First-principles data

According to r²SCAN+rVV10, an isolated Mg adatom at the B-type step (triangular microfacet) on Zn(0001) has an energy at the step's foot relative to the terrace of -0.883 eV.
According to RPBE, a single Zn adatom at a type-A step edge (square microfacet) of Au(111) has an energy at the step's foot relative to the terrace of -0.554 eV.
According to r²SCAN+rVV10, a single Sn adatom at a densely packed step edge of Nb(110) (remark: the program warned about an electronic state; the slab's magnetism may be an artefact) has an energy at the step's foot relative to the terrace of -1.144 eV.
According to RPBE, a single Mn adatom at a B step (with a triangular microfacet) of Rh(111) has an energy at the step's foot relative to the terrace of -0.621 eV.
At the GGA-PBEsol level, a single Ag adatom at a B step (with a triangular microfacet) of Os(0001) shows an energy at the step's foot relative to the terrace of -0.445 eV.
According to RPBE, a single Mg adatom at a densely packed step edge of Al(100) has an energy at the step's foot relative to the terrace of -0.238 eV.
According to GGA-PBEsol, a single Mg adatom at a type-A step edge (square microfacet) of Ti(0001) has an energy at the step's foot relative to the terrace of -0.267 eV.
At the r²SCAN+rVV10 level, a single Mg adatom at an A step (with a square microfacet) of Ag(111) shows an energy at the step's foot relative to the terrace of -0.537 eV.